First-principles data

r2SCAN predicts that Sn5As6 (space group No. 156) (non-spin-polarized) has a volumetric mass density of 5.90 g/cm^3, a cohesive energy (E_coh) of 3.04 eV per atom and an electronic density of states at the Fermi level N(E_F) of 0.15 per eV per atom.

PBEsol gives BaAg (space group No. 63) a volumetric mass density of 5.95 g/cm^3, a decomposition energy ΔE_d (compound minus competing phases) of 7 meV/atom and an electronic density of states at the Fermi level N(E_F) of 0.76 per eV per atom. Experimentally, BaAg (FeB type, Pnma) has a density of 5.68 g/cm³ (X-ray diffraction).

r2SCAN predicts that CaCu5-type LaCu5 (space group No. 191) has a volumetric mass density of 8.13 g/cm^3, a decomposition energy ΔE_d (compound minus competing phases) of -13 meV/atom, a cohesive energy (E_coh) of 4.04 eV per atom and an electronic density of states at the Fermi level N(E_F) of 0.62 per eV per atom.

r2SCAN+rVV10 predicts that BiSbS3 (space group No. 62) has a volumetric mass density of 5.71 g/cm^3, a decomposition energy ΔE_d (compound minus competing phases) of 1 meV/atom and a cohesive energy (E_coh) of 3.28 eV per atom.

r2SCAN predicts that YFe4Ge2 (space group No. 136) has a volumetric mass density of 7.14 g/cm^3, a decomposition energy ΔE_d (compound minus competing phases) of 69 meV/atom, a cohesive energy (E_coh) of 4.64 eV per atom and an electronic density of states at the Fermi level N(E_F) of 0.50 per eV per atom.

PBEsol predicts that Hf4Zr5 (space group P63/mmc) has a volumetric mass density of 9.77 g/cm^3, a decomposition energy ΔE_d (compound minus competing phases) of 30 meV/atom and an electronic density of states at the Fermi level N(E_F) of 0.88 per eV per atom.

r2SCAN gives MgBe19S20 (space group No. 9) a volumetric mass density of 2.23 g/cm^3 and a cohesive energy (E_coh) of 4.48 eV per atom.

r2SCAN predicts that TiTaP2 (space group No. 166) has a volumetric mass density of 7.20 g/cm^3, a decomposition energy ΔE_d (compound minus competing phases) of 406 meV/atom, a cohesive energy (E_coh) of 5.62 eV per atom and an electronic density of states at the Fermi level N(E_F) of 0.59 per eV per atom.

r2SCAN+rVV10 gives ZnTi4Se8I (space group No. 160) a volumetric mass density of 3.79 g/cm^3, a decomposition energy ΔE_d (compound minus competing phases) of 108 meV/atom, a cohesive energy (E_coh) of 4.28 eV per atom and an electronic density of states at the Fermi level N(E_F) of 0.34 per eV per atom.

r2SCAN gives KLi6Ti8B24 (space group No. 191) a volumetric mass density of 3.06 g/cm^3, a decomposition energy ΔE_d (compound minus competing phases) of 44 meV/atom, a cohesive energy (E_coh) of 5.77 eV per atom and an electronic density of states at the Fermi level N(E_F) of 0.13 per eV per atom.

r2SCAN gives YAl3C3 (space group No. 194) a volumetric mass density of 3.91 g/cm^3 and a cohesive energy (E_coh) of 5.83 eV per atom.

r2SCAN gives ScIn2(BO3)3 (space group No. 15) a volumetric mass density of 4.84 g/cm^3, a decomposition energy ΔE_d (compound minus competing phases) of -1 meV/atom and a cohesive energy (E_coh) of 6.12 eV per atom.

r2SCAN gives RbHfAsSe (space group No. 59) a volumetric mass density of 5.44 g/cm^3, a decomposition energy ΔE_d (compound minus competing phases) of 31 meV/atom, a cohesive energy (E_coh) of 4.40 eV per atom and an electronic density of states at the Fermi level N(E_F) of 0.00 per eV per atom.

r2SCAN predicts that KHf4Ta2N9 (space group No. 2) has a volumetric mass density of 8.24 g/cm^3 and a cohesive energy (E_coh) of 6.87 eV per atom.

r2SCAN gives Zr3NbP8 (space group No. 6) a volumetric mass density of 5.19 g/cm^3, a decomposition energy ΔE_d (compound minus competing phases) of 51 meV/atom, a cohesive energy (E_coh) of 5.17 eV per atom and an electronic density of states at the Fermi level N(E_F) of 0.26 per eV per atom.

r2SCAN+rVV10 gives Cs2Sc6S9 (space group No. 162) a volumetric mass density of 3.36 g/cm^3, a decomposition energy ΔE_d (compound minus competing phases) of 44 meV/atom, a cohesive energy (E_coh) of 5.31 eV per atom and an electronic density of states at the Fermi level N(E_F) of 0.29 per eV per atom.